Relaxed structures from a DFT study of the aqueous equilibrium [FeBr(H2O)5]²⁺ + Br⁻ ⇌ [FeBr2(H2O)4]⁺ + H2O

They can include metastable forms and fragments. Learned potentials proposed many of the starting structures.

A dissolved species (2 Br, 1 Fe, 8 H and 4 O atoms, charge +1, sextet), relaxed in B3LYP-D4 in a continuum of water:
15
pbc="F F F"
Fe 0.277 -0.588 -0.206
Br 2.334 -1.483 -1.097
Br -1.164 -2.546 -0.379
O 1.171 1.359 0.157
O 0.827 -0.876 1.81
O -0.278 0.31 -2.033
O -1.414 0.473 0.63
H 0.876 2.059 -0.45
H 1.283 -1.698 2.06
H -0.108 -0.169 -2.863
H -2.31 0.148 0.443
H -1.199 0.62 -2.084
H 0.11 -0.757 2.457
H -1.44 1.436 0.501
H 1.036 1.712 1.053

A dissolved species (2 Br, 1 Fe, 6 H and 3 O atoms, charge +1, sextet), relaxed in B3LYP-D4 in a continuum of water:
12
pbc="F F F"
Fe 0.303 0.175 0.381
Br -0.28 -0.332 2.622
Br 2.269 1.476 0.221
O -0.98 1.83 0.177
O 1.294 -1.631 -0.033
O -0.846 -0.491 -1.193
H -0.854 2.594 0.767
H -1.361 0.149 -1.715
H 2.106 -1.847 0.459
H -0.469 -1.13 -1.824
H -1.937 1.65 0.174
H 0.757 -2.443 -0.037

A dissolved species (2 Br, 1 Fe, 8 H and 4 O atoms, charge +1, sextet), relaxed in B3LYP-D4 in a continuum of water:
15
pbc="F F F"
Fe -0.499 -0.562 0.058
Br -1.553 -1.846 -1.704
Br -1.445 -1.557 2.052
O 1.239 -1.759 0.161
O -1.92 0.993 -0.081
O 0.539 0.903 1.289
O 0.692 0.496 -1.426
H 1.968 -1.427 -0.393
H 1.623 -1.926 1.038
H -2.235 1.242 -0.967
H -1.627 1.819 0.342
H 0.544 0.734 2.246
H 1.467 1.069 1.048
H 0.757 1.459 -1.307
H 0.449 0.363 -2.357

A dissolved species (2 Br, 1 Fe, 8 H and 4 O atoms, charge +1, sextet), relaxed in B3LYP-D4 in a continuum of water:
15
pbc="F F F"
Fe 0.439 0.045 -0.615
Br 2.575 -1.012 -1.036
Br 0.065 1.267 -2.671
O -1.383 0.897 0.22
O -0.731 -1.593 -1.253
O 1.319 1.653 0.43
O 0.306 -1.004 1.289
H -1.541 -1.394 -1.755
H 0.685 2.14 0.986
H -1.961 1.37 -0.402
H 1.117 -1.443 1.595
H 2.078 1.452 1.005
H -1.007 -2.175 -0.523
H -0.003 -0.472 2.042
H -1.96 0.269 0.687

A dissolved species (2 Br, 1 Fe, 8 H and 4 O atoms, charge +1, sextet), relaxed in B3LYP-D4 in a continuum of water:
15
pbc="F F F"
Fe -0.468 0.1 -0.581
Br -2.588 1.271 -0.621
Br -0.249 -0.658 -2.87
O 0.647 1.87 -0.916
O -1.328 -1.725 0.069
O -0.28 0.575 1.532
O 1.438 -0.827 -0.107
H 0.121 -0.11 2.095
H -1.699 -1.695 0.968
H 0.625 2.513 -0.186
H 2.022 -1.03 -0.857
H 1.59 1.729 -1.11
H 1.995 -0.359 0.539
H -0.724 -2.488 0.062
H -1.101 0.834 1.984

A dissolved species (2 Br, 1 Fe, 6 H and 3 O atoms, charge +1, sextet), relaxed in B3LYP-D4 in a continuum of water:
12
pbc="F F F"
Fe 0.317 0.193 0.527
Br -0.559 -0.408 2.639
Br 2.308 1.472 0.575
O -0.925 1.885 0.37
O 1.34 -1.634 0.3
O -0.549 -0.326 -1.257
H -0.814 2.45 -0.416
H -0.554 -1.256 -1.544
H 1.909 -1.73 -0.485
H -1.404 0.065 -1.509
H -1.884 1.741 0.457
H 0.814 -2.452 0.344

A dissolved species (2 Br, 1 Fe, 8 H and 4 O atoms, charge +1, sextet), relaxed in B3LYP-D4 in a continuum of water:
15
pbc="F F F"
Fe -0.1 0.778 0.037
Br 0.429 2.25 1.901
Br -1.227 2.307 -1.458
O 0.805 -0.826 1.19
O -0.261 -0.839 -1.409
O 1.796 1.019 -0.86
O -1.93 0.072 0.821
H 0.473 -1.725 1.023
H 0.837 -0.725 2.156
H -1.101 -1.326 -1.377
H 0.437 -1.515 -1.365
H 1.867 0.764 -1.796
H 2.524 0.559 -0.405
H -2.682 -0.037 0.215
H -1.868 -0.756 1.328

A dissolved species (2 Br, 1 Fe, 8 H and 4 O atoms, charge +1, sextet), relaxed in B3LYP-D4 in a continuum of water:
15
pbc="F F F"
Fe 0.722 -0.204 0.077
Br 2.139 -1.38 -1.493
Br 2.213 0.134 1.952
O -0.827 0.923 1.107
O 1.106 1.67 -0.818
O -0.957 -0.416 -1.291
O -0.119 -1.949 0.923
H -1.719 0.536 1.078
H -0.66 1.123 2.044
H 1.145 1.7 -1.789
H 0.471 2.36 -0.555
H -1.508 0.377 -1.408
H -0.747 -0.724 -2.189
H -0.313 -1.928 1.876
H -0.946 -2.221 0.488

A dissolved species with 12 outer waters (2 Br, 1 Fe, 32 H and 16 O atoms, charge +1, sextet), relaxed in B3LYP-D4 in a continuum of water:
51
pbc="F F F"
Fe 0.93 1.69 -0.245
Br 2.82 0.613 -1.561
Br 0.535 3.578 -1.782
O -0.573 2.407 1.135
O -0.531 0.612 -1.124
O 2.177 2.773 0.975
O 1.124 0.125 1.139
H -0.897 0.738 -2.043
H 2.075 2.599 1.957
H -1.08 3.154 0.779
H 1.105 -0.798 0.804
H 3.15 2.817 0.77
H -0.944 -0.188 -0.697
H 0.698 0.143 2.041
H -1.244 1.715 1.389
O -2.628 -2.73 -2.11
H -1.692 -2.905 -2.413
H -3.068 -3.593 -2.078
O 0.375 -1.959 5.081
H 0.087 -1.852 6.001
H -0.109 -2.738 4.764
O -1.567 -1.522 0.093
H -0.725 -2.006 0.163
H -2.082 -1.997 -0.604
O -3.68 -0.744 -3.667
H -4.429 -0.36 -3.188
H -3.371 -1.497 -3.103
O -2.219 0.429 1.921
H -2.11 -0.325 1.294
H -3.173 0.565 2.028
O -0.029 -3.016 -2.717
H 0.374 -2.895 -1.835
H 0.259 -2.215 -3.223
O -0.004 0.28 3.544
H 0.082 -0.528 4.105
H -0.927 0.305 3.209
O 1.273 -2.313 -0.188
H 1.701 -3.042 0.289
H 1.982 -1.91 -0.72
O 1.853 2.314 3.58
H 1.135 1.642 3.658
H 1.512 3.105 4.025
O -1.482 0.805 -3.588
H -1.644 1.681 -3.97
H -2.336 0.297 -3.657
O 0.775 -0.73 -4.048
H 1.406 -0.329 -3.423
H -0.019 -0.152 -3.988
O 4.78 2.939 0.349
H 4.989 2.192 -0.235
H 5.368 2.825 1.113
